Simulation summary

[a mean-field microkinetic model on r2SCAN+rVV10//rev-vdW-DF2 (worse than guessing on published processes)] thermal ALD of Ru on Ru(0001) using sequential pulses of Ru(C6H6)(chd), NH3 and H2, doses: 10 Pa for 2 s then 100 Pa for 10 s then 100 Pa for 10 s, with 5 s purges, chd: 1,3-cyclohexadiene (remark: this model missed its lab check; the model has no sink for the precursor's carbon, so any that stays limits growth; no growth of Ru, with solid C favoured; that may be false, as this functional puts deposition too far uphill; a gap in growth may be false, as a full layer can jam in the model): net number of Ru atoms deposited per unit area per cycle at 200 °C = 0.059 atoms/nm², net number of Ru atoms deposited per unit area per cycle at 300 °C = 0.12 atoms/nm²